compound, symmetry, functional, remark, result
La2Ni3Si, "P-6m2, hexagonal", SevenNet-l3i5 (machine-learned potential), -, shear modulus (Hill average) 18.12 GPa; Young's modulus (Hill average) 50.95 GPa; elastic constant C11 136.3 GPa; elastic constant C12 97.45 GPa; elastic constant C13 74.70 GPa; elastic constant C33 90.14 GPa
GaSb3SeTe5, "Pm, monoclinic", PET-OMat-S+D3(BJ) (machine-learned potential), doubtful: the cell is unstable against strain in DFT, shear modulus (Hill average) 13.71 GPa; Young's modulus (Hill average) 36.17 GPa; Poisson's ratio (Hill average) 0.319
CoGaGe, "F-43m, cubic", SevenNet-l3i5 (machine-learned potential), -, shear modulus (Hill average) 21.65 GPa; Young's modulus (Hill average) 60.91 GPa; elastic constant C11 128.7 GPa; elastic constant C12 98.75 GPa; elastic constant C44 27.70 GPa; Poisson's ratio (Hill average) 0.407
Mo3Cu2, I4/mmm, SevenNet-l3i5 (machine-learned potential), doubtful: it relaxed to a cell whose proportions differ from the given one's by over 8%, shear modulus (Hill average) 55.90 GPa; Young's modulus (Hill average) 154.4 GPa; elastic constant C11 251.9 GPa; elastic constant C12 205.6 GPa; elastic constant C13 193.2 GPa; elastic constant C33 265.3 GPa
Hg4S2SeTe, Cm, Stillinger-Weber (force field), -, shear modulus (Hill average) 18.98 GPa; Young's modulus (Hill average) 51.13 GPa; Poisson's ratio (Hill average) 0.347; longitudinal speed of sound in a polycrystal 3.178 km/s; transverse speed of sound in a polycrystal 1.539 km/s; elastic Debye temperature 170.0 K
Zr4SnC2As, P-6m2, PET-OMAD-S (machine-learned potential), -, shear modulus (Hill average) 81.41 GPa; Young's modulus (Hill average) 204.1 GPa; elastic constant C11 224.8 GPa; elastic constant C12 83.29 GPa; elastic constant C13 97.60 GPa; elastic constant C33 235.8 GPa
CoPtBr6, R-3, PET-OMat-S (machine-learned potential), -, shear modulus (Hill average) 13.29 GPa; Young's modulus (Hill average) 34.40 GPa; elastic constant C11 37.69 GPa; elastic constant C12 13.11 GPa; elastic constant C13 25.66 GPa; elastic constant C33 68.34 GPa
In4AlN5, Imm2, PET-MAD-S 1.6 (machine-learned potential), -, shear modulus (Hill average) 65.80 GPa; Young's modulus (Hill average) 172.0 GPa; highest zone-centre vibration of the computed cell 684.4 cm⁻¹; Poisson's ratio (Hill average) 0.307; Vickers hardness (empirical estimate) 9.936 GPa; longitudinal speed of sound in a polycrystal 6.072 km/s
ZnHfS2O, "Cc, monoclinic", MACE-MPA-0 (machine-learned potential), -, shear modulus (Hill average) 35.35 GPa; Young's modulus (Hill average) 94.79 GPa; highest zone-centre vibration of the computed cell 635.8 cm⁻¹; Poisson's ratio (Hill average) 0.341; longitudinal speed of sound in a polycrystal 4.890 km/s; transverse speed of sound in a polycrystal 2.403 km/s
stannite Cu2HgSiTe4, I-42m, PET-OMAD-S (machine-learned potential), -, shear modulus (Hill average) 19.15 GPa; Young's modulus (Hill average) 51.33 GPa; elastic constant C11 70.59 GPa; elastic constant C12 45.52 GPa; elastic constant C13 46.26 GPa; elastic constant C33 65.22 GPa
V2Ta3, "R-3m, rhombohedral", MACE-MPA-0 (machine-learned potential), -, shear modulus (Hill average) 42.20 GPa; Young's modulus (Hill average) 117.4 GPa; elastic constant C11 237.4 GPa; elastic constant C12 156.6 GPa; elastic constant C13 152.5 GPa; elastic constant C33 222.2 GPa
ScNbO4, "C2/c, monoclinic", SevenNet-0 (machine-learned potential), -, shear modulus (Hill average) 51.68 GPa; Young's modulus (Hill average) 137.7 GPa; Poisson's ratio (Hill average) 0.332; longitudinal speed of sound in a polycrystal 6.495 km/s; transverse speed of sound in a polycrystal 3.254 km/s; elastic Debye temperature 482.2 K